PET-MAD-S 1.6 (machine-learned potential) gives Te_S (site 2 of 3) in a sheet of Ge₂S₃Se (substituted fraction x = 1/18) a substitution energy of 0.77 eV.
DFT-LDA gives V_Mo× (next to 6 N) in Mo₂NbCN₂ (space group No. 156) (relative to the pure elements, supercell of 24 atoms) (remark: doubtful: it includes the strain energy of another functional's geometry) an energy of formation of 2.70 eV.
DFT (PBE) gives Ge_P in Al₂PAs (space group No. 160) (+1.2% (0001) biaxial strain ({111} of the parent cubic lattice), 1 out of 7 replaced) (remark: doubtful: the moment doesn't fit the electron count, so bands are partly filled on this k-mesh) a total magnetic moment per cell of 0.791 μ_B and a maximum local spin moment of 0.068 μ_B.
DFT (PBE) gives the (110) surface of InN (space group F-43m) (5.3 Å film) an ionization energy of 5.14 eV.
DFT (r2SCAN) predicts that the (101̄1) facet of NbTa₂C₃ (space group No. 189) (7.5 Å slab) (remark: doubtful: it includes the strain energy of another functional's geometry) has a surface energy of 2.19 J/m2.
PBE+D3(BJ) gives a 2D form of SnSSe (space group No. 8) (1-layer) (remark: doubtful) an ionization energy of 6.08 eV.
DFT (PBEsol) predicts that V_Mo× in MoNb₂Si₆ (space group No. 21) (supercell of 36 atoms) has a N(E) within ~0.4 eV of EF of 0.334 states/eV per atom.
r²SCAN+rVV10 predicts that O substituting for N (next to 6 Zr) in Hf2Zr2CN3 (space group R3m) (1 in 12) (remark: doubtful: it includes the strain energy of another functional's geometry) has a substitution energy of -1.70 eV.
DFT (PBE) predicts that a neutral O vacancy (site 1 of 4) in GeSiO4 (space group P21) (24-atom cell, from the pure elements) (remark: doubtful: it includes the strain energy of another functional's geometry) has an energy of formation of 4.71 eV.
PET-OMAD-S+D3(BJ) (machine-learned potential) predicts that W2Mo2S2Te5Se (space group Pm) has a ΔHf of -0.40 eV/atom.
PBE+D3 gives GaAl₃P₄ (space group No. 215) a V/N of 20.8 Å³ per atom.
DFT (PBEsol) gives the (110) facet of Sn₄Pd (space group No. 68) (8.4 Å slab) a work function φ of 4.27 eV.
DFT (PBEsol) gives TaAlSr₄O₈ (space group No. 12) (remark: doubtful: it includes the strain energy of another functional's geometry) a ΔHf of -3.07 eV/atom.
MACE-MPA-0 (machine-learned potential) gives HfZrO₄ (space group No. 88) a V/N of 11.5 Å³ per atom.
hybrid DFT (HSE06) predicts that the (100) surface of HfTiO4 (space group I-4m2) (3.9 Å film) has an electron affinity χ of 2.99 eV.
DFT (PBEsol) gives Ti_Hf× in TiHf₃N₄ (space group No. 221) (supercell of 32 atoms) an average outward movement of the atoms coordinating the defect site of -0.019 Å and a greatest distance moved by any host atom of 0.046 Å.
PET-OMat-S (machine-learned potential) gives the (110) facet of NiCoSi₂ (space group No. 25) (8.7 Å slab) a surface energy of 1.16 J/m2.
DFT (PBEsol) predicts that ZrNi2 (space group Fd-3m) has a N(E) within ~0.4 eV of EF of 1.018 states/eV per atom.
DFT (PBE) predicts that V_Hf× (next to 4 I and 4 Si) in Hf₂Si₂PI (space group No. 99) (supercell of 24 atoms) has a N(E) within ~0.4 eV of EF of 0.319 states/eV per atom.
AM05 predicts that V_Zn× in rock salt ZnO (space group No. 225) (supercell of 32 atoms) has a total magnetic moment per cell of 1.999 μ_B and a maximum local spin moment of 0.144 μ_B.
rVV10 gives Sn_C× (site 1 of 3) in SnC (space group No. 186) (tin-rich, 36 atoms/cell) (remark: doubtful: it includes the strain energy of another functional's geometry) an energy of formation of 5.48 eV.
DFT (PBEsol) gives Ga_Ge (site 4 of 6) in SnGe₆Pb (space group No. 156) (substituted fraction x = 1/24) a N(E) within ~0.4 eV of EF of 0.108 states/eV per atom.
PET-MAD-S 1.6 (machine-learned potential) gives Se_P in In₄PAs₂Sb (space group No. 156) (substituted fraction x = 1/4) a substitution energy of -0.46 eV.
DFT-LDA gives the (001) surface of α-cristobalite GeO2 (space group P41212) (9.1 Å film) a surface energy of 1.79 J/m2.